Calculated properties

With r2SCAN+D3(BJ), we obtain for AlZr$_3$N (Cmcm) (under uniaxial strain of +1.5% in the [001] direction) a V/N of 17.4 Å³/atom.
Calculations on KRbBrI (P4/mmm) (-0.8% biaxial strain parallel to (110)) with PBE0@PBE yield a theoretical band gap of 5.92 eV.
With PBEsol+D3+SOC, we obtain for Li$_2$Au (Immm) an average DOS within approximately ±0.2 eV of the Fermi level of 0.252 states/eV per atom and an average Fermi velocity of 7.967 10⁵ m/s.
With GGA-PBEsol, we obtain for HfTaW2C4 (C2/m) an average DOS within approximately ±0.2 eV of the Fermi level of 0.230 states/eV per atom.